First-principles data

Crystal, Space group, Case, Theory, Remark, Result
Co3Pd5, P4/mmm, -3% biaxial strain in the (001) plane, LDA, -, mean in-plane normal stress in the tension-positive convention -10.36 GPa
GaCuMg2Se4, "Aem2, No. 39", -, LDA, doubtful: it includes the strain energy of another functional's geometry, heat of formation -0.80 eV per atom
SrSi4O9, "P-6c2, No. 188", -, GW (G0W0 from PBEsol), -, calculated band gap E_g 6.93 eV
Mo3W, "P21/m, No. 11", -, rSCAN, -, mean density of states in a window of roughly ±0.2 eV centred on E_F 0.801 states/eV per atom
In3Pt3La2, "Amm2, No. 38", -, MS2, -, mean density of states in a window of roughly ±0.2 eV centred on E_F 0.488 states/eV per atom
CoIrCaSi2, "F222, No. 22", ordered F222 structure, GGA-PBEsol, -, heat of formation -0.82 eV per atom
Al2CoRu, "P4/mmm, No. 123", lattice fixed to that of FeCoAl2, LDA+SOC, -, magnetic moment per atom 0.00 μB/atom
Nb4Pt5Pd, P4/mmm, -, HSE, -, heat of formation -0.68 eV per atom
Bi2Ca4O, "I4/mmm, No. 139", (100) in-plane biaxial strain of +1.5%, GGA-PBEsol, -, orientationally averaged effective hole mass (harmonic average) 0.171 m_e; strain energy per atom 3.395 meV per atom; mean in-plane normal stress in the tension-positive convention 1.491 GPa
TiZr3Se8, "Cmmm, No. 65", +3% strain applied along the [010] axis, PET-OMat-S (machine-learned potential), -, average volume per atom 26.6 Å³ per atom
NbIrLaO6, "P-31c, No. 163", -, SevenNet-l3i5 (machine-learned potential), without LO-TO splitting, ω_max(Γ) 652 1/cm
K2GeBr6, "I4/m, No. 87", -, GGA-PBEsol, -, elastic modulus C33 21.78 GPa; elastic modulus C44 4.77 GPa; Poisson's ratio from the Hill-averaged bulk and shear moduli 0.337; polycrystalline longitudinal sound velocity 2.305 km s⁻¹; S-wave velocity of the polycrystalline material 1.142 km s⁻¹; elastic Debye temperature θ_D 122.7 K
SnZnCu2S4, "Pmn21, No. 31", (010) in-plane biaxial strain of +2.4%, GGA-PBEsol, -, strain energy per atom 8.823 meV per atom; mean in-plane normal stress in the tension-positive convention 3.082 GPa
Mn2PbS6, "P-31m, No. 162", -, GGA-PBEsol, not the ground state, elastic modulus C13 47.10 GPa; elastic modulus C33 56.18 GPa; elastic modulus C44 21.83 GPa; largest local magnetic moment (spin contribution) 2.353 μ_B; Poisson's ratio from the Hill-averaged bulk and shear moduli 0.337; polycrystalline longitudinal sound velocity 4.278 km s⁻¹
W2Sr3N6, "I4/mmm, No. 139", -, GGA-PBEsol, -, average volume per atom 14.7 Å³ per atom
InHfSc2, "P4/mmm, No. 123", -, MS0, -, average volume per atom 22.7 Å³ per atom